DFT results

Formula; Space group; Case; Functional; Remark; Result; measured
zinc blende AlAs; F-43m, cubic; (110) face, slab thickness = 4.0 Å; GGA-PBEsol; -; electron affinity 3.8 eV; AlAs (F-43m): electron affinity = 3.5 eV (approximate value)
Sc; -; (111) film, about 8 Å thick, with Zr for the outermost Sc; GGA-PBE; -; density of states within about 0.2 eV of the Fermi level 2.449 states/eV per atom; -
TaCu; P-6m2, hexagonal; (11-20) face, slab thickness = 8.4 Å; GGA-PBE; -; "mean distance to the nearest neighbour 2.607 Å; distance between the film's outermost nuclei 6.733 Å; shortest distance between two atoms 2.540 Å"; -
FeCoN; Pmn2_1, orthorhombic; (100) face, slab thickness = 4.2 Å; DFT-LDA; -; "density of states within about 0.2 eV of the Fermi level 1.252 states/eV per atom; spin polarisation near the Fermi level -53.37 %; largest spin moment on one atom 2.121 μB"; -
Cd2SSe; P6_3mc, hexagonal; -; GGA-PBEsol; -; volume 26 Å³ per atom; -
MgSiO3; C2/m; (100) surface, 18.5 Å film; PBE+D3(BJ); doubtful: it includes the strain energy of another functional's geometry; surface energy 0.5 J/m²; -
Ca3MgF8; Pm-3m, cubic; -; GGA-PBE; -; "density 3.141 g/cm³; mean distance to the nearest neighbour 2.283 Å; lattice constant a 5.392 Å; mean distance from Ca to its 8 nearest neighbours 2.362 Å; mean distance from Mg to its 8 nearest neighbours 2.256 Å"; -
W; Im-3m; (110) surface, 6.7 Å film; r²SCAN; doubtful: it includes the strain energy of another functional's geometry; surface energy 3.6 J/m²; W (Im-3m): mean surface energy = 2.8 J/m² (solid-vapor surface)
LiRh; P-6m2; (11-20) surface, 5.3 Å film; GGA-PBEsol; -; work function 3.8 eV; -
Co3Fe3P4; Pmm2, orthorhombic; -; r²SCAN; doubtful: it includes the strain energy of another functional's geometry; energy of formation -0.3 eV per atom; -
vacancy-ordered double perovskite Cs2SnCl6; -; indium-on-tin substitution (In_Sn), site fraction 1/4; GGA-PBE; doubtful: the moment doesn't fit the electron count, so bands are partly filled on this k-mesh; "net spin moment of the cell 0.505 μB; largest spin moment on one atom 0.028 μB"; -
PtPdSi; I-4m2, tetragonal; +3% biaxial strain in the (001) plane; GGA-PBE; -; density of states within about 0.4 eV of the Fermi level 0.359 states/eV per atom; -
In2GaAlN4; Pm; neutral Ga vacancy, 32-atom cell, from the pure elements; GGA-PBEsol; doubtful: it includes the strain energy of another functional's geometry; defect formation energy 7.4 eV; -
ZrTi2N3; Immm; (010) surface, 8.8 Å film; GGA-PBE; -; work function 2.6 eV; -
SiSn; Ama2, orthorhombic; (100) face, 8.4 Å film with H-terminated surfaces; PET-OMat-S (machine-learned potential); -; surface energy relative to the bulk and H2 molecules 0.065 J/m²; -
CoPd; -; slab cut parallel to the (11-20) plane, ≈8 Å thick, Pd → Cu substitution at the outermost Pd sites; GGA-PBE; -; "density of states within about 0.2 eV of the Fermi level 1.026 states/eV per atom; spin polarisation near the Fermi level -78.84 %; largest spin moment on one atom 1.900 μB"; -
Hf2ZrVTiN5; Imm2, orthorhombic; -; GGA-PBE; -; net moment 0.1 μB per atom; -
Si3Ge3N8; R-3m; -; DFT-LDA; -; mean electron mass 0.32 electron masses; -
Re3Se4Cl; P-1, triclinic; freestanding sheet, 1-layer slab; PBE+D3(BJ); -; electron affinity 5.2 eV; -
CdSnPSb; R3m, rhombohedral; sulfur-on-phosphorus substitution (S_P), site fraction 1/7; GGA-PBEsol; -; "lattice constant a 4.360 Å; lattice constant c 21.48 Å; mean distance from the doped site to its 4 nearest neighbours 2.620 Å; change in volume per atom 0.574 %"; -
PtAg3Cu4; R3m, rhombohedral; (11-20) face, slab thickness = 4.1 Å; PET-OMat-S (machine-learned potential); -; surface energy 1.3 J/m²; -
Li3Al2; R-3m; (0001) surface, 9.4 Å film; GGA-PBE; -; "mean distance to the nearest neighbour 2.683 Å; distance between the film's outermost nuclei 8.159 Å; shortest distance between two atoms 2.603 Å"; -
MgCd4ZnTe6; Cm, monoclinic; indium-on-cadmium substitution (In_Cd) (site 4 of 4), site fraction 1/12; revPBE; doubtful: it includes the strain energy of another functional's geometry; substitution energy 0.6 eV; -
SiGe5N8; Pm, monoclinic; neutral nitrogen vacancy (V_N) (site 4 of 8), 28-atom host supercell, chemical potentials taken from the elemental phases; GGA-PBE; -; defect formation energy 2.4 eV; -